First-principles data

| Crystal | Symmetry | Functional | Remark | Result | lab value |
|---|---|---|---|---|---|
| NaCs2AsO4 | P21/m | r²SCAN | - | calculated band-gap energy 4.61 eV | - |
| manganese scandium sulfide (MnSc4S5) | I4/m | r2SCAN+rVV10 | - | crystallographic density D_x 3.77 g/cc; decomposition energy (negative if stable) 93 meV atom⁻¹; cohesion energy 5.50 eV/atom; electronic DOS g(E_F) 0.43 per eV per atom | - |
| FeP2O4F4 | C2 | PBEsol+U+V | - | d-orbital contribution to the valence band maximum from PBEsol+U+V 31 %; mean linear-response U 8.10 eV; linear-response inter-site V averaged over the ligands 1.66 eV | - |
| sodium samarium oxide (NaSmO2) | C2/c | HSE | 4f levels left out | calculated minimum direct band gap 5.40 eV | - |
| lithium lutetium bismuth iodide (Li2LuBiI6) | P21/m | r2SCAN+D4 | - | formation energy from the elements -1.19 eV/atom | - |
| sodium strontium lanthanum bromide (NaSrLaBr6) | P3 | r2SCAN+rVV10 | - | V/N 28.7 A^3/atom | - |
| Cs3GaPb4 intermetallic | Cmc21 | r²SCAN | - | electronic part of the relative permittivity at the r²SCAN level 7.04 | - |
| KBa2Mn2Bi5 intermetallic | Ama2 | r²SCAN | - | V/N 34.4 A^3/atom | - |
| B2O3-I | - | GGA-PBE | - | crystallographic density D_x 2.32 g/cc; cohesion energy 6.74 eV/atom | density = 2.56 g/cm³ (B2O3-I (hexagonal)), cohesive energy = 6.4718 eV per atom (hexagonal, 0 K) |
| pavonite (Bi3AgS5) | - | r2SCAN+rVV10 | - | crystallographic density D_x 6.76 g/cc; decomposition energy (negative if stable) -2 meV atom⁻¹; cohesion energy 3.31 eV/atom | density = 6.79 g/cm³ (pavonite, X-ray density from cell) |
| rubidium sodium oxide (RbNaO) | P4/nmm | r2SCAN, harmonic | - | r2SCAN wavenumber of the lowest Γ-point optical phonon (negative when imaginary) 83 1/cm; largest vibrational wavenumber at the Brillouin-zone centre (r2SCAN, LO shift omitted) 308 1/cm; lowest r2SCAN vibrational frequency among modes that double the unit cell (negative for an imaginary mode) 28 1/cm; r2SCAN imaginary soft-mode frequency (most negative value, 0 if none) 0 1/cm; ω_max (r2SCAN) 401 1/cm; average phonon frequency (r2SCAN) 183 1/cm | - |
| manganese vanadium oxide (MnVO4) | C2/c | r2SCAN+U+rVV10 | - | formation energy from the elements -2.19 eV/atom | - |